DFT results

When a two-dimensional crystal of GaS (+4.5% biaxial strain in its plane) is calculated with DFT-LDA, the calculated minimum direct band gap is 1.410 eV.

We ran PBE+D4 on K2InGaCl6 (Fm-3m) and found that its calculated minimum direct band gap is 1.559 eV.

When PbZnTe2 (I4/mcm) is calculated with DFT-LDA (remark: doubtful: the gap is so narrow that the bands may be crossed or inverted), the calculated minimum direct band gap is 0.129 eV.

We ran PW91 on ordered AlP₀.₅Sb₀.₅ (P-4m2) (+1.2% uniaxial strain along [100]) and found that its calculated minimum direct band gap is 0.595 eV.

We ran B3LYP on ordered Sn₀.₂Si₀.₈C (P3m1) (+1% biaxial strain in the (11-20) plane) and found that its calculated minimum direct band gap is 3.774 eV.

In experiments on HfO2 (phase not stated), the smallest direct gap is 5.9 eV. When c-HfO₂ is calculated with GW (G₀W₀@PBE), the calculated minimum direct band gap is 5.083 eV.

When RuTiTe (F-43m) (+4.5% biaxial strain in the (111) plane, other dimensions held) is calculated with DFT (PBEsol), the calculated minimum direct band gap is 0.568 eV.

As measured, SiC (3C, F-43m) has a smallest direct gap of 5.8 eV (X5v-X1c critical point transition, assigned with band calculation, reflectivity). We ran HSE06@PBE on 8H-SiC and found that its calculated minimum direct band gap is 3.907 eV.